ruthenium [No. 194], O_i center, under 1 bar of O2, if no compound forms / r2SCAN (remark: this method missed its lab check on heats of solution) / log10 of the solubility in O atoms per host atom (100 °C) -20.9 / log10 of the solubility in O atoms per host atom (400 °C) -13.8 / log10 of the solubility in O atoms per host atom (800 °C) -10.4
amorphous indium gallium zinc oxide with an atomic ratio of In:Ga:Zn = 4:2:3, In atom (bonded to 7 O at 2.15 to 2.40 Å), defect-free, quenched sample 3 / HSE06 on r²SCAN geometries (remark: such values missed their lab check, which had only other elements; a learned potential made the glass) / quadrupole coupling C_Q of ¹¹⁵In -127 MHz
HfF4(100) with one added HfF4 unit, reaction Hf(acac)2* + F* + Hacac(g) → Hf(acac)3* + HF(g) at the added Hf atom (originally bonded to 6 F), 1.52 nm² cell / HSE06-D3(BJ)//r²SCAN+rVV10 (remark: not checked against measurements; a state may be metastable; crowded by its periodic images) / reaction energy of the ligand's uptake -0.30 eV
a-In-Ga-O (cation ratio In:Ga = 2:1), O atom (bonded to 3 In and 1 Ga; 2.35 Å from the defect) at an O vacancy (charge +2; the missing O was bonded to 3 In and 1 Ga; nearest metals In at 2.1 Å, Ga at 2.1 Å, In at 2.4 Å, In at 2.7 Å and Ga at 3.1 Å) / r2SCAN (remark: not checked against measurements; a learned potential made the glass; without the cell's charged background, about 0.2 eV higher per unit of positive charge; with the core hole its sign may differ) / initial-state O 1s binding-energy shift (relative to its element's mean in the defect-free film) 0.52 eV / initial-state O 1s binding-energy shift (relative to the same atom without the defect) 0.61 eV
gas-phase ion-pair formation e⁻ + Sn(SMe)4 → Sn(SMe)3⁺ + SMe⁻ + e⁻ / ωB97M-V//ωB97X-D3(BJ) (remark: not checked against measurements) / thermochemical threshold energy at 0 K 7.57 eV
Cl_O defect in a-Ga-Zn-O (Ga/Zn = 1/5), at an O site originally bonded to Ga at 1.80 Å, Ga at 1.82 Å, Zn at 1.96 Å, Fermi level at the conduction band minimum, against ½Cl2 and ½O2 / DD-PBE0 (remark: a learned potential made the glass; not checked against measurements; one site in one model; the ion has left its site, so it's more like an interstitial near a neutral vacancy; includes a lasting rearrangement of the glass) / formation energy (charge -1) 2.32 eV
a shorted capacitor of tetragonal (P4mm) KNbO3 (001) between SrO-ended SrRuO3(001) electrodes, 17 cation planes thick, ending in NbO2, cubic perovskite SrRuO3 strained to fit the film, abrupt single-domain model, planes counted from the interface that the polarization points away from / r²SCAN+rVV10 (remark: not checked against measurements) / out-of-plane polar cation-anion offset in cation plane 1 0.12 Å / out-of-plane polar cation-anion offset in cation plane 2 0.09 Å / out-of-plane polar cation-anion offset in cation plane 3 0.11 Å / out-of-plane polar cation-anion offset in cation plane 4 0.07 Å / out-of-plane polar cation-anion offset in cation plane 5 0.12 Å / out-of-plane polar cation-anion offset in cation plane 6 0.07 Å
monoclinic HfO2 [P21/c], interstitial O, net spin 0 μB at charge 0 and 1 μB at charge -1 / HISS (remark: one charge is never the lowest (negative U); this method missed its lab check) / transition level above valence band (0/-1) 3.50 eV / transition level below conduction band (0/-1) 3.07 eV
InGaZnO4 quenched into the amorphous state at 270 K ps⁻¹, Zn atom (bonded to 4 O; to 5 O without the defect; 3.91 Å from the defect) at an O vacancy (charge 0; the missing O was bonded to 1 In, 1 Ga and 2 Zn; nearest metals Zn at 1.8 Å, Ga at 1.9 Å, In at 2.0 Å, Zn at 2.5 Å and Zn at 3.7 Å) / HSE06 on r²SCAN geometries (remark: such values missed their lab check; a learned potential made the glass) / quadrupole coupling C_Q of ⁶⁷Zn 28.0 MHz
glassy Si4O5N2, reaction Si-N + HF → Si-F + H-N of one molecule with one Si-N bond, mean over 3 typical bonds / rev-vdW-DF2 on r²SCAN+rVV10 geometries (remark: barely checked against measurements; a learned potential made the glass; probably about 0.2 eV too low, to judge by coupled cluster on molecules; at some sites the attacked bond doesn't fully break; at some sites a higher saddle may lie on the way) / transition-state energy (relative to the free gas and the empty glass) 0.95 eV / activation barrier (from the molecule's lowest state beside the bond) 1.36 eV
the aqueous half-reaction [CeF2(H2O)6]²⁺ + e⁻ ⇌ [CeF2(H2O)6]⁺ / PBE0-D3(BJ)/SMD//B3LYP-D4 with 12 explicit outer waters (remark: the method's mean absolute error on like measurements is 0.19 V) / standard reduction potential vs SHE 1.82 V
gaseous PH(NHMe)2, name: bis(methylamino)phosphine / ωB97X-D3(BJ) / zero-point energy 3.276 eV
Si2H6 on an otherwise clean Co(0001) surface, coverage 1.19 per nm², reacted: split into Si2H4 (on Co) and 2 × H (on Co), 2 Si-H bonds opened / r²SCAN+rVV10 (remark: this method missed its lab check; other products may be lower) / reactive adsorption energy from the gas (negative if exothermic) -4.08 eV
aqueous [SnF3(H2O)3]⁺/[SnF3]⁻ redox couple (2 e⁻, 3 H2O released on reduction) / r²SCAN-D4/SMD//B3LYP-D4 with 12 explicit outer waters (remark: the method's mean absolute error on like measurements is 0.30 V) / standard reduction potential vs SHE 0.02 V
AgCl(100), reaction Ag(PMe3)* + PMe3(g) → Ag(PMe3)2* at a top Ag atom (originally bonded to 4 Cl), 1.81 nm² cell / HSE06-D3(BJ)//r²SCAN+rVV10 (remark: not checked against measurements; a state is an ion pair, not a neutral adsorbed molecule; a state may be metastable; the whole slab distorted, so it may not be the real surface) / reaction energy of the ligand's uptake -0.84 eV
graphene with an adsorbed Ta_3 cluster, unreacted with the surface / r²SCAN+rVV10 (remark: this method missed its lab check) / energy of the heaped or upright form less the flat-lying form 1.14 eV
a free-standing (001) film of 6 cation layers cut from tetragonal (P42/nmc) ZrO2, indexed on a 3.6 × 3.6 × 5.2 Å cell, with 1 H2O taken up on each face per 26 Å² cell / LDA on r²SCAN+rVV10 geometries (remark: the same calculation in r2SCAN+rVV10 missed its lab check; the film left that phase as it relaxed, and what it became depends on the search) / energy change from the bare film (per H2O taken up, negative if favorable) -2.315 eV
the gas-phase dissociative ionization e⁻ + RuMeCl → RuCl⁺ + CH3 + 2 e⁻ / PBE0-D3(BJ)//ωB97X-D3(BJ) (remark: not checked against measurements; a ground state's spin is unsure) / thermochemical threshold energy at 0 K 10.38 eV
dried a-SiO2 with strained, exposed Si sites and 1.4 free OH/nm², PCl3 adsorbed, 1.45 nm² cell, gas at 10 Pa / transition-state theory on r²SCAN+rVV10 (remark: not checked against measurements; one patch of a glass that a learned potential made; the slab has a lower form) / log10 of the equilibrium fractional coverage by the intact molecule, ignoring reactions (250 °C) -7.1
oxygen-deficient ferroelectric o-phase Hf0.5Zr0.5O2 (Pca2_1), uncompensated, O-site vacancy fraction 4.69%, stress-free, one quasi-random Hf16Zr16O61 cell / HSE06 (remark: not checked against measurements) / mean static permittivity (at fixed strain) 22.6 / mean optical permittivity 5.08 / static permittivity along the long axis a (at fixed strain) 19.9 / static permittivity along b (at fixed strain) 24.2 / static permittivity along the polar axis c (at fixed strain) 23.7
N(CH3)2* on W(110) / rev-vdW-DF2 (remark: this method missed its lab check) / formation energy (against CH4(g), NH3(g) and H2(g)) 0.48 eV
gallium nitride, Cu_Ga center, charge +1, spin 3/2, about C3v symmetry, nucleus: Ga with 4 N at 1.94 to 1.96 Å, 5.2 Å from the atom with the most spin / HSE06 (remark: the isotropic part lacks core polarization) / isotropic ⁶⁹Ga hyperfine coupling a -2.88 MHz / axial ⁶⁹Ga hyperfine coupling b (A∥ = a + 2b) -0.07 MHz
TiO2 in the rutile structure with Al on 1 of the Ti sites and F on 1 of the O sites in 8 formula units, lowest arrangement found, (110) film clamped to the lattice of RuO2, space group Cm, the ideal rutile cell's axes a ≤ b, single domain at 0 K and fixed strain / LDA (remark: the same calculation in r2SCAN+rVV10 missed its lab check; the cell is polar, so this may be a frozen ferroelectric's response; r2SCAN+rVV10 missed a lab check of how strain shifts anatase's soft mode; undoped rutile TiO2 comes out much too soft) / polarization induced by 1 MV/cm (normal to the film, in the softer sense) 14.88 μC/cm² / energy density stored at 1 MV/cm (normal to the film, in the softer sense) 6.61 J/cm³
nitrogen incorporated in place of oxygen in an amorphous oxide of In, Ga and Zn in the atomic ratio 2:2:1, at an O site originally bonded to Zn at 1.91 Å, In at 2.14 Å, In at 2.18 Å, In at 2.25 Å / HSE06 (remark: a learned potential made the glass; not checked against measurements, and a related check on crystals missed; one site in one model) / transition level above valence band (+1/-1) 1.87 eV